DFT results

formula & case & functional & maximum restoring force on the Ga atom [eV/Å] & upward displacement of the Ga atom at maximum force [Å] & polar angle of the outgoing velocity as the Ga comes free [deg] & lateral translational energy of Ga upon detachment from the surface [eV] & slab kinetic energy as the Ga atom clears the surface [eV] & max. displacement in the slab as the Ga gets clear [Å] \\
\hline
GaN(0001) surface with F at three-quarter coverage with respect to the top Ga layer & recoil ejection of Ga from the surface, one trajectory following a 15.05 eV push of Ga directly away from the surface along its normal, 3 Ga-N and 2 Ga-F bonds holding it, 1.78 Å beneath the uppermost atom, 1.05 nm² cell at 0 K & r2SCAN molecular dynamics & 5.99 & 0.89 & 12 & 0.16 & 1.98 & 0.88 \\